PBEsol predicts that monoclinic Ga₂In₄P₃Sb₃ in Cm, #8 (+0.8% equibiaxial strain in (001)) has a calculated band gap of 0.00 eV.

LDA gives cubic Al₄As₃P in P-43m, #215 a formation energy of -0.50 eV/atom.

PET-MAD-S 1.6 (machine-learned potential) predicts that InAl6PAs6 in Imm2 has a lowest optical phonon at the zone centre (negative if imaginary) of 48.84 cm⁻¹.

MACE-MPA-0 (machine-learned potential) gives orthorhombic Sn₂GeSiO₈ in Cmm2, #35 (+3% equibiaxial strain in (010)) (remark: without LO-TO splitting) a highest zone-center phonon frequency of 767 cm-1.

PBEsol gives YGaAl2O6 in R32 a lowest optical phonon at the zone centre (negative if imaginary) of -170.7 cm⁻¹ and a mean electronic relative permittivity of 4.313.

revTPSS gives monoclinic tantalum niobium nitride Ta₂NbN₃ in Cm, #8 (+2% equibiaxial strain in (001)) (remark: doubtful) a density of states within about 0.2 eV of the Fermi level of 0.045 states/eV per atom.

PET-OMAD-S (machine-learned potential) predicts that orthorhombic Ga₅P₂As₃ in Imm2, #44 (uniaxially strained by +2% along [010]) has an energy relative to the unstrained cell of 2.806 meV/atom and a uniaxial stress, positive in tension of 2.056 GPa.

GW (G₀W₀@PBE) predicts that rock-salt BaSe in Fm-3m has a calculated smallest direct gap of 3.318 eV. In the lab, it shows a smallest direct gap of 3.66 eV (NaCl type, single crystal, 2 K, direct gap at X point).